crystal; space group; case; method; remark; result
SnSSe; P-3m1; sheet, 3 layers; DFT-LDA; doubtful; ionisation energy 6.42 eV
MgCdZn4O6; P3m1; neutral Zn vacancy (site 3 of 4), 36-atom cell, from the pure elements; GGA-PBEsol; -; formation enthalpy 5.24 eV
Mo2W3C2P3; P3m1; Mo-site Ta (site 2 of 2), 16.7% Ta substitution; r2SCAN meta-GGA; -; density of states N(E) averaged over approximately E_F ± 0.4 eV 0.329 states/eV per atom
TaMo2CrN4; P3m1; neutral Cr vacancy, 32-atom cell, from the pure elements; AM05; doubtful: it includes the strain energy of another functional's geometry; formation enthalpy 0.85 eV